We ran r2SCAN on HSE06 geometries on the complex formed by a Sn atom occupying a Hf lattice site and the Cu interstitial in m-hafnium dioxide (charge +2, spin 1/2, about C1 symmetry, nucleus: Hf with 7 O at 2.04 to 2.23 Å and 1 Cu at 2.56 Å, 2.56 Å from the atom with the most spin) and found that its Voronoi spin population of the atom is -0.006 electrons.